First-principles data

With HSE06 on r2SCAN geometries, we obtain for a Zn atom (bonded to 3 O; to 4 O without the defect; 2.34 Å from the defect) at an O vacancy holding two H (charge 0; as two H on metals; the missing O was bonded to 2 In, 1 Ga and 1 Zn; nearest metals Ga at 1.8 Å, In at 2.2 Å, In at 2.3 Å, Zn at 2.3 Å and In at 3.6 Å) in amorphous InGaZnO4 generated with a cooling rate of 270 K/ps (remark: such values missed their lab check; a learned potential made the glass) a quadrupole coupling C_Q of ⁶⁷Zn of 47.8 MHz.
Calculations on a Zn atom (bonded to 4 O at 1.91 to 2.06 Å) in amorphous multicomponent oxide with In, Ga and Zn cations in a mole ratio of 4:1:1 (defect-free quenched configuration #1) with LAK on r2SCAN geometries (remark: such values missed their lab check; a learned potential made the glass; the sign means little, as η is near 1) yield a quadrupole coupling C_Q of ⁶⁷Zn of -24.2 MHz.
With LAK on r2SCAN geometries, we obtain for a Zn atom (bonded to 4 O; 2.36 Å from the defect) at interstitial H (charge -1; as a hydroxyl; nearest metals Zn at 2.4 Å, Zn at 2.4 Å, In at 2.7 Å, In at 2.7 Å and Ga at 2.7 Å) in amorphous multicomponent oxide with In, Ga and Zn cations in a mole ratio of 5:1:3 (remark: such values missed their lab check; a learned potential made the glass; it may ionize in a larger cell; metals trap two of the electrons, and in HSE06 such forms are almost never as stable as charge +1) a quadrupole coupling C_Q of ⁶⁷Zn of -25.6 MHz.
Calculations on a Zn atom (bonded to 5 O at 2.06 to 2.18 Å) in amorphous multicomponent oxide with In, Ga and Zn cations in a mole ratio of 1:1:4 (defect-free quenched configuration #2) with HSE06 on r2SCAN geometries (remark: such values missed their lab check; a learned potential made the glass) yield a quadrupole coupling C_Q of ⁶⁷Zn of -6.4 MHz.
Calculations on a Zn atom (bonded to 4 O; 3.82 Å from the defect) at an O vacancy holding one H (charge +1; as H on metal; the missing O was bonded to 2 Ga and 1 Zn; nearest metals Ga at 1.8 Å, Zn at 1.9 Å, Zn at 2.5 Å, Ga at 3.2 Å and Zn at 3.6 Å) in amorphous GaZnO_x (Ga/Zn = 1/2) with r²SCAN (remark: such values missed their lab check; a learned potential made the glass; includes a lasting rearrangement of the glass) yield a quadrupole coupling C_Q of ⁶⁷Zn of -12.0 MHz and a field-gradient asymmetry η of 0.54.
Calculations on a Zn atom (bonded to 4 O; 3.57 Å from the defect) at an O vacancy holding two H (charge 0; as two H on metals; the missing O was bonded to 1 In and 3 Zn; nearest metals Zn at 2.1 Å, Zn at 2.1 Å, Zn at 2.3 Å, In at 2.3 Å and Zn at 3.2 Å) in amorphous InZnO_x (In/Zn = 1/3) with r²SCAN (remark: such values missed their lab check; a learned potential made the glass; the sign means little, as η is near 1) yield a quadrupole coupling C_Q of ⁶⁷Zn of -13.9 MHz and a field-gradient asymmetry η of 0.93.
Calculations on a Zn atom (bonded to 4 O; 2.41 Å from the defect) at an O vacancy (charge +2; the missing O was bonded to 1 In, 1 Ga and 1 Zn; nearest metals Zn at 2.4 Å, Ga at 2.7 Å, In at 2.8 Å, Zn at 3.2 Å and Zn at 3.3 Å) in amorphous In-Ga-Zn oxide (In:Ga:Zn = 5:1:6) with HSE06 on r2SCAN geometries (remark: such values missed their lab check; a learned potential made the glass) yield a quadrupole coupling C_Q of ⁶⁷Zn of -25.3 MHz.
Calculations on a Zn atom (bonded to 4 O at 1.92 to 2.08 Å) in amorphous In-Ga-Zn oxide (In:Ga:Zn = 1:3:2) (defect-free, quenched sample 2) with LAK on r2SCAN geometries (remark: such values missed their lab check; a learned potential made the glass) yield a quadrupole coupling C_Q of ⁶⁷Zn of 23.6 MHz.